Computed values

PuOF(100) (space group P4/nmm), 7.8 Å thick layer; PBEsol+SOC; max. atomic spin moment ms: 4.688 Bohr magnetons; largest magnitude of the atomic orbital moment μL: 2.684 Bohr magnetons
ZnAlNO (space group Pca2₁), C_N center, site fraction 1/8; LDA; net spin magnetisation per cell: 1 Bohr magnetons; max. atomic spin moment ms: 0.564 Bohr magnetons
Fe₂CoNi₂(10-11) (space group R-3m), 8.6 Å thick layer; r²SCAN+rVV10 (remark: doubtful: it includes the strain energy of another functional's geometry); specific surface energy: 2.7 J m-2
In5N2As3 (space group Cm), S substituting for N, 1 in 6; PBEsol; substitution energy: -1.5 eV
In₃Al₂NP₄ (space group Cm); PBEsol; atomic volume: 21 Å³ per atom
CoPtZn₂ (space group Fm-3m); mBEEF (remark: doubtful: it includes the strain energy of another functional's geometry); formation energy per atom: -0.3 eV atom⁻¹
YPt₂GaSi(100) (space group P4/nmm), 8.3 Å thick layer; r2SCAN; specific surface energy: 1.4 J m-2
Pt2Si (space group I4/mmm), Rh substituting for Si, 1 in 8; r2SCAN (remark: doubtful); substitution energy: 3.8 eV
H₂CuSeO₅ (space group P-1), neutral V_H center (site 2 of 2), supercell of 36 atoms; HSE06; theoretical electronic gap between occupied and empty levels: 1.716 eV; net spin magnetisation per cell: 3 Bohr magnetons; max. atomic spin moment ms: 0.870 Bohr magnetons
MgBe₂P₂ (space group P-3m1); SevenNet-0+D3(BJ) (machine-learned potential); formation energy per atom: -0.5 eV atom⁻¹
CaIrO3 (space group P6322); MS0; density of states N(E) averaged over approximately EF ± 0.4 eV: 0.450 states/eV per atom
Sn₃S₄Se₂ (space group C2/m), atomically thin sheet, 2-layer slab; rev-vdW-DF2; theoretical lowest direct bandgap: 0.826 eV
ordered ZnS₀.₃₇₅Te₀.₆₂₅ (space group Pm), neutral V_Zn center (site 7 of 8), supercell of 32 atoms; HSE06; theoretical largest spacing between adjacent energy levels near the Fermi level: 1.805 eV; theoretical electronic gap between occupied and empty levels: 0.000 eV
CuCdAlTe₃(010) (space group Cm), 8.7 Å thick layer; HSE06; conduction band minimum below the vacuum level: 3.4 eV
MnFe₃PtNi₃ (space group P4mm); PBEsol; lowest optical phonon frequency at Γ (imaginary shown as negative): 70.66 cm⁻¹
VNi₈ (space group I4/mmm); r2SCAN; density of states N(E) averaged over approximately EF ± 0.2 eV: 0.952 states/eV per atom; spin polarization around the Fermi energy: -59.82 %; max. atomic spin moment ms: 0.482 Bohr magnetons
Sc₄As₂PSe (space group P4/mmm); PBEsol; formation energy per atom: -1.6 eV atom⁻¹
ordered Ga₀.₈₇₅Al₀.₁₂₅Se (space group P3m1), neutral Se_Ga center (site 6 of 7), supercell of 48 atoms; HSE06+D3(BJ); theoretical largest spacing between adjacent energy levels near the Fermi level: 0.834 eV; theoretical electronic gap between occupied and empty levels: 0.468 eV; net spin magnetisation per cell: 1 Bohr magnetons; max. atomic spin moment ms: 0.368 Bohr magnetons
PtCuAl₆ (space group P4/mmm), In_Al center (site 1 of 3), site fraction 1/24; PBEsol; substitution energy: 0.6 eV
HfTaN(100) (space group P4/nmm), 8.2 Å thick layer; PBEsol; density of states N(E) averaged over approximately EF ± 0.2 eV: 0.704 states/eV per atom
2H-WTe₂ (space group P6₃/mmc), Ni_W center, site fraction 1/8; r2SCAN (remark: doubtful: the moment doesn't fit the electron count, so bands are partly filled on this k-mesh); net spin magnetisation per cell: 1.111 Bohr magnetons; max. atomic spin moment ms: 0.454 Bohr magnetons
Ca₂Ta₂O₇(110) (space group C2/m), 5.4 Å thick layer; PET-MAD-S 1.6 (machine-learned potential); specific surface energy: 0.9 J m-2
Mg₂Y₃Ag (space group P4/mmm), neutral V_Ag center, 24-atom host supercell, chemical potentials taken from the elemental phases; optB88-vdW (remark: doubtful: it includes the strain energy of another functional's geometry); defect formation enthalpy ΔHf: 1.7 eV
VB (space group P2₁/m); r2SCAN; density of states N(E) averaged over approximately EF ± 0.4 eV: 0.307 states/eV per atom
Gd₂YZn₆Al₆ (space group Fmmm); PBEsol; atomic volume: 18 Å³ per atom
Pd3PtNi4Sn8 (space group I4mm); PBEsol (remark: doubtful: the cell and its end members may not have kept one structure); mixing energy relative to PdNiSn₂ and PtNiSn₂ in the P4mm structure: -0.292 meV per atom
Co2WSi2 (space group I4/mmm), (100) surface, 5.3 Å film; r²SCAN+rVV10; density of states N(E) averaged over approximately EF ± 0.2 eV: 0.784 states/eV per atom
Ga2TeSe (space group C2/m), sheet, 3 layers; LDA; ionization potential (IP): 5.2 eV
ZrTi₂C₃(110) (space group I4/mmm), 4.4 Å thick layer; HSE06; density of states N(E) averaged over approximately EF ± 0.2 eV: 0.064 states/eV per atom
PdCu₃Ga₃(0001) (space group P6₃/m), 4.2 Å thick layer; PET-OMAD-S (machine-learned potential); specific surface energy: 1.1 J m-2
Zr₂VN₂(100) (space group C2/m), 9.0 Å thick layer; MS-PBEl (remark: doubtful: it includes the strain energy of another functional's geometry); specific surface energy: 2.5 J m-2
LaPtGa2Al (space group Imm2), (100) surface, 8.5 Å film; r²SCAN+SOC (remark: doubtful); density of states N(E) averaged over approximately EF ± 0.2 eV: 0.575 states/eV per atom